{"compound": "Mn2Fe3", "system": "(001) thin film, t_film ≈ 13 Å, surface ∥ parent {310}_cubic, outermost Mn → Co", "method": "r2SCAN", "calculated band-gap energy [eV]": 0.00}
{"compound": "CoNi2O3", "space_group": "P-3m1", "method": "PBEsol", "lattice constant a [Å]": 2.872, "cell length c [Å]": 7.378, "theoretical density [g/cm3]": 7.068, "mean nearest-neighbor separation [Å]": 2.060, "closest atom–atom distance [Å]": 2.049}